formula  symmetry  case  functional  base-10 logarithm of the lithium tracer diffusivity D* (or its upper bound) at 1000 K and 2% vacancies on the Li sublattice, by MD using a universal MLIP [cm²/s]  log₁₀ σ_Li (ionic, 1000 K, 2% of Li sites vacant, universal-potential MD, value or upper limit) [S/cm]  E_a for Li diffusion (2% Li-site vacancies, uMLIP-MD) [eV]
LiBO2  No. 122  element: Li, temperature: 1000, vacancies: 2  PET-MAD, by classical dynamics  -5.68  -0.55  0.26